Simulation summary

Task: estimate the r2SCAN+rVV10 result for Hf2Sb3Te (space group Cm, no. 8).
Answer: volume 24.6 Å³/atom

Task: estimate the r2SCAN+D4 result for GeSSe (space group P21/c, no. 14).
Answer: calculated band gap 2.05 eV

Q: What does r2SCAN+rVV10 give for Ga4GeSb2S (space group I-42m)?
A: The density is 5.18 g/cm³, the energy above competing phases is 54 meV/atom and the cohesive energy is 3.34 eV/atom.

Q: What does r2SCAN meta-GGA give for the (20-1) surface of moganite (silica) (space group C2/c, no. 15)?
A: The ionization energy is 8.44 eV.
In experiments on SiO2 (amorphous), the ionisation energy is 9.4 eV.

Q: What does r2SCAN+rVV10 give for AlCd2CuS4 (space group I-4, no. 82)?
A: The net magnetic moment is 0.00 μB/atom.

Task: estimate the DD-r2SCANH with spin-orbit coupling result for Ag2MgSSe3Si (space group Pc, no. 7).
Answer: excess of the least direct gap over the band gap by DD-r2SCANH 0.14 eV

Q: What does Boltzmann equation in r2SCAN, with Rb's mass set to 132.9 give for Rb2HfTe3O12 (space group R-3m) (temperature: 300, mass of: Rb, mass: 132.9)?
A: The mean lattice thermal conductivity at 300 K by the Boltzmann equation in r2SCAN, with one element's mass changed is 2.66 W/(m K), the lattice thermal conductivity in its best direction at 300 K by the Boltzmann equation in r2SCAN, with one element's mass changed is 2.89 W/(m K), the lattice thermal conductivity in its worst direction at 300 K by the Boltzmann equation in r2SCAN, with one element's mass changed is 2.19 W/(m K), the ratio of the best direction's lattice thermal conductivity to the worst's at 300 K by the Boltzmann equation in r2SCAN, with one element's mass changed is 1.32, the mean lattice thermal conductivity with one isotope of each element at 300 K by the Boltzmann equation in r2SCAN, with one element's mass changed is 2.68 W/(m K) and the mean width of the phonons, as a share of their frequency, at 300 K by the Boltzmann equation in r2SCAN, with one element's mass changed is 2.97 %.

Q: What does HSE06 hybrid DFT give for Bi2ZnF8 (space group C2/m)?
A: The calculated least direct gap is 6.24 eV, the density is 6.46 g/cm³ and the energy above competing phases is 11 meV/atom.

Q: What does r2SCAN+rVV10 give for K2S3Sn2 (space group I213, no. 199)?
A: The formation energy is -0.91 eV/atom.

Task: estimate the r2SCAN+D4 result for As4GeTe7(10-13) surface (space group P-3m1, no. 164).
Answer: surface energy 0.32 J/m2

Task: estimate the r2SCAN with the coupling to phonons result for AsS2Sc3 (space group Immm, no. 71).
Answer: Sommerfeld coefficient γ in r2SCAN, with any correction for spin-orbit coupling 9.05 mJ/(mol K²)

Task: estimate the r2SCAN+rVV10 result for Bi4CaO9(110) surface (space group P2/c, no. 13).
Answer: surface energy 0.79 J/m2